Relaxed structures from a DFT study of interstitial Au in Zn4SeS3 (P-43m)

They can include metastable forms and reference structures, such as a clean host or a free molecule. Learned potentials proposed many of the starting structures, and made any amorphous part.

A periodic cell (AuS18Se6Zn24, atomic moments summing to 0.7 μB), relaxed in r2SCAN:
49
Lattice="-5.4591 -5.4591 5.4591 -5.4591 5.4591 5.4591 -5.4591 0 -10.9182" pbc="T T T"
S -8.153 0.034 -8.153
Zn -9.499 -1.39 -6.867
Zn -6.81 1.418 -6.831
S -8.194 -2.75 -5.474
S -8.159 2.809 -5.525
Se -5.458 -0.033 -5.445
Zn -9.645 1.621 -4.21
Zn -9.506 -4.069 -4.064
Zn -12.251 -1.367 -4.063
Zn -6.888 -1.426 -4.087
Zn -4.148 1.267 -3.902
S -8.351 0.226 -2.921
S -13.601 0.02 -2.755
S -10.889 -2.739 -2.744
S -2.702 -0.048 -2.675
S -5.467 2.741 -2.709
S -10.965 2.809 -2.731
Au -6.841 -1.393 -1.467
Zn -4.048 -1.453 -1.389
Zn -9.487 -1.412 -1.447
Zn -12.29 1.413 -1.41
Zn -6.859 1.384 -1.435
Zn -9.498 4.068 -1.41
Se -10.894 -0.035 -0.058
S -8.132 2.745 -0.046
Se -5.31 0.119 0.138
S -8.3 -2.905 0.164
Zn -9.335 1.25 1.242
Zn -6.821 -1.467 1.388
Zn -12.292 -1.387 1.388
Zn -1.429 -1.351 1.382
Zn -6.84 4.077 1.38
Zn -3.92 1.558 1.521
S -10.697 2.54 2.57
S -5.412 -2.752 2.731
S -8.118 -0.055 2.709
S -13.63 0 2.713
S -5.445 2.791 2.751
Zn -9.498 -1.395 4.043
Zn -12.288 1.377 4.032
Zn -6.857 1.413 4.021
Zn -6.845 -4.047 4.058
Se -10.888 0.002 5.447
Se -5.454 0.031 5.409
Se -5.456 -5.442 5.457
S -8.132 -2.679 5.453
S -8.166 2.715 5.466
Zn -9.49 1.39 6.849
Zn -9.496 -1.317 9.497

A periodic cell (AuS18Se6Zn24, atomic moments summing to 0.7 μB), relaxed in r2SCAN with forces of up to 0.11 eV/Å left:
49
Lattice="-5.4591 -5.4591 5.4591 -5.4591 5.4591 5.4591 -5.4591 0 -10.9182" pbc="T T T"
Zn -6.84 -1.369 -9.534
S -8.166 0.008 -8.182
Zn -6.849 1.416 -6.864
Zn -9.515 -1.366 -6.85
Se -5.437 0.032 -5.469
S -8.16 2.734 -5.456
S -8.178 -2.621 -5.395
Se -10.908 0.001 -5.416
Zn -9.51 -4.017 -4.082
Zn -12.269 -1.388 -4.014
Zn -6.826 -1.317 -4.026
Zn -9.507 1.433 -4.049
S -2.72 -0.035 -2.805
S -10.894 -2.721 -2.71
S -5.432 -2.679 -2.738
S -8.197 0.028 -2.717
S -5.482 2.729 -2.748
S -10.833 2.84 -2.743
S -13.46 0.29 -2.556
Zn -6.91 -3.945 -1.471
Zn -14.913 -1.385 -1.373
Zn -9.526 -1.356 -1.387
Zn -4.041 -1.356 -1.403
Zn -6.864 1.413 -1.41
Zn -9.452 4.139 -1.397
Zn -12.15 1.655 -1.256
S -8.198 -2.689 0.007
Se -16.326 -0.003 -0.015
Se -10.891 0.046 0.027
Se -5.458 0.027 -0.013
S -8.189 2.73 -0.027
Zn -9.511 -4.038 1.4
Zn -12.304 -1.368 1.385
Zn -6.849 -1.366 1.391
Zn -9.493 1.426 1.42
Zn -4.046 1.365 1.409
Zn -6.848 3.997 1.385
S -5.418 -2.683 2.692
S -8.233 -0.039 2.73
S -13.625 0.052 2.693
S -5.681 2.563 2.864
Zn -6.713 -4.193 3.868
Zn -9.514 -1.469 4.048
Zn -7.026 1.267 4.2
S -8.037 -2.899 5.222
Se -10.975 0.081 5.381
S -8.214 2.774 5.484
Zn -9.477 1.431 6.89
Au -9.368 -1.503 6.984

A periodic cell (AuS18Se6Zn24, charge -1), relaxed in r2SCAN with forces of up to 0.11 eV/Å left:
49
Lattice="-5.4591 -5.4591 5.4591 -5.4591 5.4591 5.4591 -5.4591 0 -10.9182" pbc="T T T"
Zn -6.801 -1.295 -9.566
S -8.112 -0.036 -8.107
Zn -9.477 -1.434 -6.878
Zn -6.797 1.397 -6.813
S -8.133 -2.718 -5.48
S -8.22 2.736 -5.515
Se -5.34 0.13 -5.393
Zn -9.551 -4.027 -4.16
Zn -6.822 -1.299 -4.156
Zn -12.298 -1.416 -4.057
Zn -9.554 1.408 -4.12
S -10.911 -2.748 -2.756
S -5.514 -2.681 -2.796
S -2.69 -0.187 -2.792
S -8.269 -0.04 -2.813
S -10.9 2.783 -2.784
S -13.529 0.005 -2.712
S -5.71 2.617 -2.738
Zn -4.023 -1.472 -1.469
Zn -9.524 -1.429 -1.452
Zn -9.567 4.188 -1.453
Zn -14.952 -1.275 -1.382
Zn -7.042 1.299 -1.416
Zn -12.235 1.44 -1.414
S -8.109 -2.811 -0.253
S -8.223 2.821 -0.155
Se -5.353 0.07 -0.121
Se -10.876 -0.016 -0.008
Zn -6.451 -1.705 0.935
Zn -12.349 -1.421 1.336
Zn -9.562 1.574 1.298
Zn -6.829 3.972 1.333
Zn -4.07 1.292 1.6
Zn -9.174 -3.752 1.709
S -7.928 0.614 2.472
S -5.194 -2.805 2.601
S -13.69 -0.004 2.575
S -5.337 2.835 2.737
Au -8.072 -1.729 2.821
Zn -7.09 -3.863 3.8
Zn -12.296 1.299 3.85
Zn -6.763 1.6 4.091
Zn -9.933 -1.864 4.423
Se -5.533 -5.32 5.331
Se -10.91 0.033 5.42
Se -5.479 -0.022 5.394
S -8.136 2.797 5.482
S -8.244 -2.84 5.726
Zn -9.318 1.304 6.782

A periodic cell (AuS18Se6Zn24, charge -1), relaxed in r2SCAN with forces of up to 0.15 eV/Å left:
49
Lattice="-5.4591 -5.4591 5.4591 -5.4591 5.4591 5.4591 -5.4591 0 -10.9182" pbc="T T T"
S -8.21 -0.002 -8.162
Zn -9.492 -1.491 -6.879
Zn -6.861 1.386 -6.846
Se -10.866 -0.038 -5.501
S -8.186 2.718 -5.45
Se -5.427 0.045 -5.419
Se -11.017 5.296 -5.342
S -7.952 -2.499 -5.124
Zn -9.386 -4.08 -4.11
Zn -9.543 1.401 -4.069
Zn -12.407 3.944 -3.917
Zn -6.718 -1.201 -3.777
S -10.85 -2.862 -2.755
S -2.724 -0.022 -2.73
S -10.917 2.693 -2.672
S -5.407 -2.692 -2.591
S -8.22 0.121 -2.626
Zn -14.917 -1.389 -1.455
Zn -9.603 -1.383 -1.466
Zn -6.858 -4.066 -1.369
Au -14.934 1.433 -1.428
Zn -12.407 1.396 -1.402
Zn -6.849 1.502 -1.361
Zn -9.541 4.073 -1.377
Zn -3.996 -1.377 -1.298
S -8.273 -2.705 -0.091
Se -10.953 0.015 -0.007
Se -5.473 0.061 -0.018
S -8.219 2.76 0.038
Zn -7.104 -1.217 1.246
Zn -9.478 -4.025 1.412
Zn -12.305 -1.412 1.39
Zn -4.053 1.406 1.409
Zn -9.609 1.462 1.406
Zn -6.855 4.042 1.426
S -5.767 -2.51 2.496
S -10.898 -2.703 2.728
S -8.29 0.097 2.745
S -5.464 2.708 2.745
S -13.613 -0.044 2.753
Zn -6.788 -4.059 3.958
Zn -9.52 -1.377 4.083
Zn -6.852 1.378 4.087
S -8.199 -2.831 5.356
Se -10.927 -0.009 5.501
S -8.192 2.674 5.517
Zn -6.692 -1.675 6.671
Zn -9.514 1.364 6.954
S -7.966 -0.357 7.965

A periodic cell (AuS18Se6Zn24, charge -1), relaxed in r2SCAN with forces of up to 0.15 eV/Å left:
49
Lattice="-5.4591 -5.4591 5.4591 -5.4591 5.4591 5.4591 -5.4591 0 -10.9182" pbc="T T T"
Zn -6.83 1.396 -6.838
S -8.434 -2.501 -5.793
S -8.191 2.719 -5.464
Se -5.501 -0.048 -5.414
Zn -9.418 -4.05 -4.074
Zn -12.295 -1.393 -4.079
Zn -9.516 1.39 -4.065
Zn -6.887 -1.491 -4.031
Zn -12.227 4.08 -3.978
S -10.918 -2.78 -2.79
S -8.166 -0.002 -2.755
S -2.632 0.092 -2.733
S -10.976 2.604 -2.691
S -5.451 2.711 -2.736
S -5.148 -2.504 -2.463
Zn -9.413 -1.542 -1.545
Zn -6.864 1.404 -1.404
Zn -12.437 1.379 -1.334
Zn -3.807 -1.213 -1.214
Zn -9.66 3.797 -1.217
Se -10.801 -0.18 -0.12
S -8.177 -2.799 -0.045
Se -16.339 0.014 0.014
Se -5.447 0.067 0.031
S -8.176 2.626 0.109
Zn -6.929 -1.374 1.304
Zn -9.527 -4.086 1.385
Zn -12.367 -1.39 1.449
Au -12.334 1.438 1.417
Zn -4.066 1.498 1.379
Zn -6.859 4.079 1.385
Zn -9.597 1.407 1.515
S -5.52 -2.693 2.592
S -2.698 0.116 2.64
S -8.194 -0.017 2.737
S -5.481 2.753 2.739
S -13.853 -0.333 2.944
Zn -4.214 -1.203 3.781
Zn -9.516 -1.415 4.044
Zn -12.301 1.376 3.974
Zn -6.771 -4 4.06
Zn -6.901 1.434 4.058
Zn -4.072 4.046 4.071
S -8.161 -2.707 5.428
Se -10.903 -0.01 5.432
Se -5.49 0.044 5.427
S -8.096 2.753 5.569
Zn -9.512 1.392 6.846
S -8.212 -0.047 8.176

A periodic cell (AuS18Se6Zn24, atomic moments summing to 0.7 μB), relaxed in r2SCAN with forces of up to 0.10 eV/Å left:
49
Lattice="-5.4591 -5.4591 5.4591 -5.4591 5.4591 5.4591 -5.4591 0 -10.9182" pbc="T T T"
Zn -6.857 1.4 -6.854
S -8.375 -2.571 -5.682
S -8.196 2.717 -5.464
Se -10.906 5.448 -5.465
Se -5.487 -0.006 -5.432
Zn -9.509 -4.078 -4.084
Zn -6.873 -1.406 -4.05
Zn -9.523 1.397 -4.065
Zn -12.271 4.07 -4.017
S -10.921 -2.768 -2.774
S -8.174 0.006 -2.748
S -2.666 0.063 -2.73
S -10.95 2.666 -2.708
S -5.453 2.719 -2.73
S -5.244 -2.564 -2.543
Zn -9.4 -1.542 -1.542
Zn -12.377 1.377 -1.392
Zn -6.857 1.404 -1.401
Zn -9.641 3.89 -1.254
Zn -3.877 -1.238 -1.244
Se -10.803 -0.159 -0.118
S -8.17 -2.776 -0.024
Se -5.458 0.053 0.034
S -8.186 2.671 0.058
Zn -6.897 -1.385 1.349
Zn -9.519 -4.067 1.4
Zn -12.34 -1.426 1.417
Au -12.319 1.439 1.4
Zn -4.058 1.473 1.392
Zn -6.866 4.062 1.402
Zn -9.536 1.385 1.456
S -5.495 -2.712 2.648
S -8.189 -0.015 2.739
S -2.713 0.067 2.671
S -5.475 2.742 2.736
S -13.789 -0.211 2.882
Zn -4.198 -1.238 3.866
Zn -6.802 -4.017 4.067
Zn -9.51 -1.415 4.051
Zn -12.279 1.375 4.06
Zn -6.884 1.425 4.055
Zn -4.068 4.043 4.062
S -8.168 -2.716 5.442
Se -5.49 0.037 5.448
Se -10.898 -0.025 5.459
S -8.137 2.74 5.524
Zn -6.847 -1.396 6.845
Zn -9.511 1.395 6.857
S -8.204 -0.034 8.184

A periodic cell (AuS36Se12Zn48, charge +1), relaxed in r2SCAN:
97
Lattice="5.4591 10.9182 5.4591 5.4591 5.4591 -10.9182 -5.4591 10.9182 -5.4591" pbc="T T T"
S 2.943 16.12 -13.419
Zn 1.29 14.894 -12.282
Se 5.437 10.913 -10.91
S 2.733 13.642 -10.941
Se -0.016 16.397 -10.93
S 2.736 19.097 -10.93
Se 5.442 21.844 -10.932
Zn 3.918 9.627 -9.551
Zn 1.407 12.335 -9.559
Zn 5.873 6.9 -9.482
Zn -1.408 14.971 -9.537
Zn 4.055 14.971 -9.536
Zn 1.405 17.779 -9.516
Zn 6.861 17.799 -9.513
Zn 4.05 20.448 -9.526
Zn 6.837 23.224 -9.528
S 0.07 13.696 -8.252
S -2.727 10.94 -8.203
S 2.672 10.975 -8.165
S 5.449 13.637 -8.205
S 2.746 16.387 -8.214
S 8.152 16.355 -8.22
S 5.449 19.119 -8.205
S 2.706 21.832 -8.204
S 8.174 21.841 -8.197
S 5.412 24.547 -8.216
S 5.209 8.365 -8.025
Zn -1.287 12.314 -6.998
Zn 1.382 9.515 -6.878
Zn 4.062 12.337 -6.851
Zn 1.433 15.002 -6.862
Zn 6.832 14.971 -6.871
Zn 4.053 17.787 -6.881
Zn 9.402 17.804 -6.928
Zn 1.383 20.432 -6.875
Zn 6.821 20.455 -6.88
Zn 4.022 23.22 -6.866
Zn 3.925 6.835 -6.759
Zn 6.912 9.547 -6.838
S -2.509 13.891 -5.729
Se 10.721 16.253 -5.579
Se 0.009 10.924 -5.458
Se 5.441 10.906 -5.469
S 8.129 13.606 -5.481
S 2.731 13.659 -5.455
Se 0.071 16.445 -5.483
Se 5.444 16.381 -5.478
S 2.74 19.13 -5.481
S 8.148 19.122 -5.468
Se 5.449 21.854 -5.47
S -2.727 8.185 -5.445
S 2.656 8.21 -5.422
Au -2.629 12.231 -4.16
Zn 1.393 6.819 -4.058
Zn -1.292 9.384 -4.064
Zn 4.042 9.515 -4.065
Zn 1.423 12.322 -4.053
Zn 6.811 12.298 -4.055
Zn 4.053 14.99 -4.063
Zn -1.293 15.075 -4.061
Zn 1.432 17.826 -4.06
Zn 6.817 17.778 -4.073
Zn 4.056 20.444 -4.082
Zn 9.391 14.901 -4.033
S 5.45 8.188 -2.751
S -2.719 16.372 -2.752
S 2.733 5.452 -2.747
S 0.067 8.129 -2.69
S 2.729 10.914 -2.727
S 5.435 13.646 -2.733
S 0.031 13.666 -2.722
S 2.729 16.396 -2.738
S 8.146 16.381 -2.727
S 0.016 19.131 -2.716
S 5.44 19.116 -2.737
Zn 1.296 4.111 -1.494
Zn -1.412 6.849 -1.417
Zn 4.065 6.854 -1.421
Zn 1.438 9.507 -1.38
Zn 4.039 12.32 -1.401
Zn 1.419 15.009 -1.393
Zn 6.819 14.964 -1.397
Zn -1.405 17.787 -1.418
Zn 4.05 17.776 -1.411
Zn 1.468 20.436 -1.411
Zn -1.305 12.332 -1.314
S 2.749 8.162 0.007
Se 0.056 10.895 0.039
Se 5.444 10.913 -0.015
S 8.171 13.65 -0.007
S 2.719 13.655 -0.005
Se 5.44 16.377 -0.002
Zn 1.4 6.858 1.397
Zn 4.062 9.512 1.389
Zn 6.834 12.315 1.373
Zn 4.032 14.981 1.384
S 5.415 13.629 2.71

A periodic cell (AuS36Se12Zn48, charge -1), relaxed in r2SCAN:
97
Lattice="5.4591 10.9182 5.4591 5.4591 5.4591 -10.9182 -5.4591 10.9182 -5.4591" pbc="T T T"
S 0.224 13.643 -13.614
Zn 4.016 12.289 -12.312
Zn 1.482 15.005 -12.271
S 2.757 19.09 -10.956
S 2.73 13.621 -10.889
Se 0.037 16.414 -10.892
Se 5.438 16.371 -10.915
S -2.668 13.679 -10.688
Zn 1.319 12.252 -9.602
Zn 4.05 9.493 -9.546
Zn 4.034 14.968 -9.527
Zn 1.436 17.797 -9.502
Zn 6.861 17.755 -9.51
Zn 4.1 20.383 -9.545
Zn -1.319 15.026 -9.412
S 5.545 8.22 -8.267
S 2.669 10.871 -8.256
S 2.703 21.698 -8.258
S 0.037 13.617 -8.183
S 5.406 13.607 -8.241
S 2.753 16.386 -8.178
S 8.175 16.354 -8.197
S 5.475 19.076 -8.19
S 2.851 5.936 -8.046
Zn 3.781 23.547 -7.149
Zn 1.382 9.492 -6.868
Zn 6.943 9.486 -6.946
Zn -1.39 12.283 -6.905
Zn 3.99 12.292 -6.937
Zn 6.83 14.906 -6.917
Zn 1.402 14.973 -6.897
Zn 1.403 20.395 -6.854
Zn 4.113 17.747 -6.832
Zn 9.468 17.752 -6.834
Zn 6.786 20.486 -6.848
Zn 4.215 7.138 -6.711
S 8.099 13.431 -5.746
Se 5.316 10.719 -5.641
Se 5.31 21.933 -5.603
Se -0.013 10.902 -5.47
S -2.734 13.596 -5.522
S 2.678 13.616 -5.539
Se 10.857 16.316 -5.451
Se -0.002 16.36 -5.493
S 2.745 19.077 -5.473
S 8.151 19.14 -5.503
S 2.678 8.241 -5.364
Se 5.512 16.338 -5.433
Zn 6.783 11.958 -4.309
Zn -1.412 9.498 -4.078
Zn -4.066 12.264 -4.122
Zn 1.414 12.283 -4.082
Zn -1.384 14.899 -4.141
Zn 3.999 14.94 -4.122
Zn 1.414 17.753 -4.098
Zn 4.046 20.496 -4.136
Zn 1.347 6.851 -4.042
Zn 4.013 9.526 -3.977
Zn 6.853 17.853 -4.049
Zn 9.636 15.085 -3.761
Au 7.535 14.035 -3.15
S 5.116 13.351 -2.972
S -2.711 10.924 -2.756
S 0.023 13.635 -2.762
S -2.683 16.309 -2.829
S 2.725 16.363 -2.763
S 0.033 19.092 -2.786
S 5.407 19.158 -2.769
S 2.708 5.479 -2.709
S -0.055 8.166 -2.712
S 5.443 8.177 -2.719
S 2.646 10.863 -2.686
S 2.704 21.799 -2.718
Zn -1.346 17.703 -1.525
Zn 4.064 17.78 -1.47
Zn 1.385 4.041 -1.416
Zn 4.034 6.865 -1.386
Zn 1.345 9.466 -1.375
Zn -1.375 12.308 -1.442
Zn 3.981 12.263 -1.359
Zn 1.406 14.97 -1.422
Zn 1.375 20.399 -1.391
Zn 7.23 15.296 -1.1
Se -0.009 5.447 -0.018
S 2.718 8.184 0.019
Se 5.476 10.915 -0.002
S 2.702 13.638 0.012
Se 0.022 16.366 -0.014
Se 5.417 16.374 -0.003
S 2.749 19.084 -0.038
Zn 1.395 6.823 1.397
Zn 4.069 9.523 1.393
Zn 4.059 14.925 1.409
Zn 1.466 17.746 1.378
Zn 6.848 12.305 1.453
S 2.738 16.332 2.723
S 5.429 13.613 2.758

A periodic cell (AuS36Se12Zn48, atomic moments summing to 0.6 μB), relaxed in r2SCAN with forces of up to 0.12 eV/Å left:
97
Lattice="5.4591 10.9182 5.4591 5.4591 5.4591 -10.9182 -5.4591 10.9182 -5.4591" pbc="T T T"
S 2.91 16.111 -13.402
Zn 1.276 14.911 -12.264
Zn 4.043 23.253 -12.325
Se 5.403 10.992 -10.892
S 2.724 13.647 -10.927
Se -0.04 16.398 -10.916
S 2.728 19.107 -10.941
Se 5.44 21.849 -10.928
Zn 5.841 7.694 -10.276
Zn 3.934 9.62 -9.507
Zn 1.405 12.332 -9.548
Zn 6.855 12.35 -9.518
Zn -1.443 14.991 -9.501
Zn 4.053 14.976 -9.531
Zn 1.397 17.783 -9.542
Zn 4.043 20.441 -9.532
Zn 6.836 23.246 -9.528
S -2.749 10.947 -8.192
S 0.051 13.684 -8.246
S 5.442 13.651 -8.183
S 2.738 16.397 -8.215
S 8.17 16.361 -8.203
S 5.451 19.12 -8.21
S 2.704 21.828 -8.198
S 8.167 21.85 -8.203
S 5.412 24.551 -8.207
S 5.277 8.3 -8.096
S 2.657 10.968 -8.142
Zn -1.287 12.287 -6.97
Zn 6.855 9.511 -6.883
Zn 1.42 15 -6.87
Zn 6.843 14.975 -6.865
Zn 4.054 17.794 -6.879
Zn 9.484 17.763 -6.881
Zn 1.379 20.422 -6.875
Zn 6.829 20.449 -6.879
Zn 4.028 23.222 -6.866
Zn 3.992 6.848 -6.844
Zn 1.388 9.493 -6.843
Zn 4.054 12.325 -6.842
S -2.434 13.871 -5.675
Se 0.018 10.907 -5.453
Se 5.452 10.906 -5.468
S 8.149 13.631 -5.464
S 2.719 13.66 -5.456
Se 10.836 16.292 -5.481
Se 0.069 16.447 -5.477
Se 5.438 16.379 -5.478
S 2.754 19.143 -5.472
S 8.142 19.122 -5.468
Se 5.45 21.849 -5.469
S 2.695 8.177 -5.433
Zn -1.335 9.422 -4.068
Zn 4.048 9.509 -4.076
Au -2.806 12.243 -4.094
Zn 1.413 12.318 -4.05
Zn 6.825 12.305 -4.061
Zn 4.046 14.987 -4.063
Zn 1.439 17.828 -4.063
Zn 6.819 17.782 -4.075
Zn 4.058 20.466 -4.053
Zn 1.422 6.806 -4.044
Zn 9.448 14.96 -4.045
Zn -1.276 15.088 -4.013
S 2.675 5.421 -2.675
S 0.053 8.138 -2.724
S 5.444 8.178 -2.748
S 2.731 10.912 -2.732
S 5.432 13.644 -2.736
S 0.035 13.658 -2.705
S 2.731 16.397 -2.726
S 8.144 16.383 -2.736
S 0.004 19.115 -2.733
S 5.444 19.119 -2.735
Zn 4.042 6.846 -1.416
Zn -1.423 6.88 -1.429
Zn 1.403 9.509 -1.407
Zn 4.04 12.316 -1.401
Zn 1.41 15.005 -1.39
Zn 6.826 14.97 -1.409
Zn 4.052 17.79 -1.404
Zn 1.402 20.446 -1.404
Zn 1.219 4.002 -1.345
Zn -1.332 12.318 -1.334
S 2.731 8.182 -0.008
Se 0.05 10.901 0.038
Se 5.445 10.906 -0.015
S 2.718 13.657 -0.008
S 8.178 13.655 -0.013
Se 5.45 16.386 -0.012
S 2.72 19.109 0.001
Zn 4.054 9.512 1.39
Zn 1.415 12.328 1.413
Zn 6.841 12.323 1.362
Zn 4.029 15.003 1.365
S 2.723 5.467 2.719
S 5.399 13.627 2.658

A periodic cell (AuS36Se12Zn48, charge +1), relaxed in r2SCAN:
97
Lattice="5.4591 10.9182 5.4591 5.4591 5.4591 -10.9182 -5.4591 10.9182 -5.4591" pbc="T T T"
Se 0.006 16.391 -16.361
Zn 1.26 14.977 -12.453
S 2.371 13.265 -11.249
Au 3.965 14.861 -11.111
S 2.747 8.215 -10.901
Se 5.46 10.941 -10.912
S -2.725 13.645 -10.922
Se 0.014 16.361 -10.92
S 2.744 19.119 -10.935
Zn 1.405 17.797 -9.566
Zn 4.074 9.54 -9.507
Zn -1.408 14.973 -9.53
Zn 4.054 20.45 -9.513
Zn 1.314 12.238 -9.421
Zn 6.969 17.886 -9.352
Zn 4.376 15.313 -8.751
S 5.383 24.521 -8.275
S 2.741 5.47 -8.183
S 0.011 8.2 -8.162
S 5.467 8.203 -8.189
S -2.728 10.945 -8.153
S 2.755 10.937 -8.164
S 8.18 10.936 -8.192
S 0.007 13.68 -8.169
S 0.012 19.086 -8.197
S 2.721 21.814 -8.172
S 8.233 16.383 -8.136
S 5.444 19.137 -8.143
S 5.596 13.607 -8.025
S 2.678 16.533 -8.012
Zn 4.085 6.858 -6.865
Zn 6.862 9.531 -6.872
Zn 1.379 20.428 -6.855
Zn 4.045 23.222 -6.856
Zn 1.417 9.527 -6.846
Zn -1.395 12.345 -6.837
Zn 4.055 12.299 -6.782
Zn 1.376 14.976 -6.79
Zn 6.87 20.46 -6.827
Zn 6.966 15.01 -6.73
Zn 4.08 17.9 -6.702
S 2.75 8.181 -5.475
Se 0.011 10.931 -5.462
S -2.729 13.676 -5.459
Se 5.486 10.906 -5.443
S 8.221 13.609 -5.418
S 2.736 13.662 -5.434
Se -0.01 16.406 -5.435
Se 5.479 16.4 -5.418
S 2.686 19.157 -5.377
Se 5.416 21.804 -5.444
Zn 1.428 6.846 -4.094
Zn -1.4 9.518 -4.093
Zn 4.087 9.487 -4.082
Zn 1.408 12.314 -4.051
Zn -4.062 12.357 -4.076
Zn -1.411 15.006 -4.062
Zn 9.497 14.996 -4.076
Zn 6.864 12.307 -4.031
Zn 4.069 14.988 -4.034
Zn 1.39 17.774 -4.012
Zn 6.885 17.811 -4.028
Zn 4.044 20.447 -3.996
S 0.011 8.172 -2.771
S -2.745 10.921 -2.766
S 2.768 10.907 -2.774
S 0.003 13.674 -2.769
S 0.027 2.739 -2.72
S 2.742 5.469 -2.739
S 5.462 13.642 -2.725
S 2.741 16.379 -2.709
S -0.002 19.121 -2.7
Zn -1.379 6.697 -1.547
Zn 1.47 9.49 -1.468
Zn -1.429 12.384 -1.47
Zn 1.413 4.089 -1.398
Zn 4.067 6.86 -1.409
Zn 4.072 12.286 -1.412
Zn 1.401 14.966 -1.41
Zn 6.87 14.971 -1.418
Zn -1.392 17.766 -1.4
Zn 4.077 17.778 -1.38
Zn 1.404 20.455 -1.381
Se 0.197 11.115 -0.096
S 2.752 8.213 -0.007
Se 5.468 10.924 0.012
S 2.735 13.62 -0.018
Se -0.009 16.347 -0.02
Se 5.479 16.363 -0.013
S 2.724 19.102 0
Zn 1.435 6.879 1.365
Zn 4.085 9.528 1.413
Zn 6.875 12.322 1.411
Zn 4.1 14.927 1.354
Zn 1.389 17.751 1.365
S 2.707 16.279 2.627
Zn 4.1 12.352 4.091

A periodic cell (AuS18Se6Zn24, charge +1), relaxed in r2SCAN with forces of up to 0.11 eV/Å left:
49
Lattice="-5.4591 -5.4591 5.4591 -5.4591 5.4591 5.4591 -5.4591 0 -10.9182" pbc="T T T"
Se -5.466 -0.004 -10.894
Zn -6.879 -1.384 -9.494
Zn -6.887 1.412 -6.917
Zn -9.531 -1.36 -6.84
Se -5.457 0.048 -5.535
S -8.22 2.68 -5.504
S -8.216 -2.703 -5.442
Zn -6.902 -1.291 -4.151
Zn -9.569 -3.996 -4.073
Zn -9.564 1.42 -4.075
Zn -4.119 1.301 -3.986
S -5.208 -2.47 -2.974
S -10.94 -2.703 -2.724
S -8.224 0.041 -2.737
S -2.64 0.049 -2.731
S -11.012 2.666 -2.738
S -5.478 2.716 -2.715
Zn -9.646 -1.286 -1.425
Zn -3.946 -1.281 -1.365
Zn -12.426 1.402 -1.393
Zn -6.877 1.406 -1.397
Zn -9.652 3.919 -1.38
Au -6.801 -2.634 -1.347
Se -5.466 0.031 0.016
Se -11.02 0.051 0.028
S -8.205 2.711 0.002
S -8.443 -2.501 0.242
Zn -12.32 -1.523 1.312
Zn -9.48 1.311 1.374
Zn -4.063 1.415 1.43
Zn -6.856 -1.302 1.516
Zn -6.885 3.947 1.492
S -13.84 -0.24 2.576
S -5.458 -2.69 2.747
S -2.75 -0.001 2.734
S -8.212 0.044 2.828
S -5.465 2.681 2.797
Zn -6.806 -4.031 4.089
Zn -9.455 -1.489 4.059
Zn -12.41 0.408 4.071
Zn -6.874 1.414 4.148
Zn -4.086 4.063 4.078
S -8.16 -2.765 5.486
Se -5.488 -0.012 5.484
S -8.211 2.765 5.487
Se -10.815 -0.184 5.599
Zn -6.887 -1.382 6.878
Zn -9.529 1.474 6.889
S -8.25 -0.002 8.185

A periodic cell (AuS36Se12Zn48, charge +1), relaxed in r2SCAN:
97
Lattice="5.4591 10.9182 5.4591 5.4591 5.4591 -10.9182 -5.4591 10.9182 -5.4591" pbc="T T T"
S 2.729 16.366 -13.646
Zn 1.388 14.97 -12.333
Se 5.449 10.901 -10.918
S 2.738 13.645 -10.93
Se 0.011 16.368 -10.915
S 2.77 19.073 -10.908
Se 5.467 21.84 -10.907
Zn 4.093 9.382 -9.62
Zn 1.365 12.357 -9.565
Zn 4.049 15.055 -9.625
Zn -1.408 14.969 -9.539
Zn 1.398 17.782 -9.537
Zn 4.069 20.445 -9.52
S 2.555 10.667 -8.365
S 5.741 13.869 -8.432
S 5.467 8.155 -8.188
S -2.719 10.909 -8.192
S -0.003 13.643 -8.194
S 2.728 16.39 -8.204
S 0.025 19.071 -8.157
S 5.459 19.105 -8.203
S 2.728 21.844 -8.202
S 5.462 24.554 -8.191
Zn 4.063 6.818 -6.86
Zn 6.938 9.42 -6.888
Zn 3.993 11.313 -6.868
Zn -1.405 12.308 -6.865
Zn 1.3 15.056 -6.887
Zn 7.013 15.09 -6.853
Zn 4.063 17.79 -6.872
Zn 1.413 20.445 -6.859
Zn 6.853 20.428 -6.878
Zn 4.061 23.228 -6.868
Zn 1.29 9.371 -6.845
Au 4.159 13.732 -6.785
Se 0.007 5.467 -5.453
S 2.733 8.161 -5.462
Se -5.447 10.924 -5.46
Se 0.008 10.898 -5.48
S -2.72 13.64 -5.465
S 8.207 13.665 -5.457
Se 5.464 16.38 -5.465
S 2.73 19.104 -5.471
S 8.175 19.053 -5.515
Se 5.454 21.824 -5.472
S 2.736 24.554 -5.467
S -2.741 8.21 -5.428
Se -0.042 16.426 -5.435
Se 5.591 10.738 -5.332
S 2.5 13.855 -5.209
Zn -4.037 12.299 -4.068
Zn -1.391 14.956 -4.071
Zn 9.549 14.985 -4.054
Zn 6.87 17.77 -4.059
Zn 4.046 20.429 -4.072
Zn 1.403 6.841 -4.043
Zn 4.039 9.415 -3.984
Zn -1.397 9.522 -4.05
Zn 1.355 12.209 -3.974
Zn 6.891 12.389 -4.031
Zn 1.406 17.796 -4.048
Zn 4.067 15.079 -3.931
S 5.399 19.039 -2.757
S 0.04 2.754 -2.744
S -2.722 5.449 -2.725
S 2.743 5.449 -2.736
S 0.004 8.183 -2.73
S 2.768 10.892 -2.703
S -0.003 13.641 -2.73
S 5.468 13.67 -2.718
S -2.697 16.352 -2.701
S 2.7 16.434 -2.658
S 8.19 16.369 -2.741
S 0.005 19.115 -2.718
Zn 1.421 4.066 -1.401
Zn -1.393 6.851 -1.415
Zn 4.044 6.858 -1.41
Zn 1.397 9.499 -1.394
Zn -1.402 12.316 -1.432
Zn 4.088 12.322 -1.379
Zn 1.387 14.966 -1.388
Zn 6.876 14.991 -1.38
Zn -1.373 17.781 -1.384
Zn 1.407 20.443 -1.394
Zn 4.033 17.79 -1.338
Se 0.032 10.973 -0.051
S 2.746 8.185 -0.012
Se 5.484 10.922 -0.002
S 2.752 13.663 -0.01
Zn 1.496 6.754 1.343
Zn 4.09 9.509 1.382
Zn 1.427 12.342 1.389
Zn 6.877 12.316 1.405
Zn 4.075 14.986 1.401
Zn 1.412 17.771 1.413
S 2.819 10.984 2.688
Zn 4.128 12.339 4.033
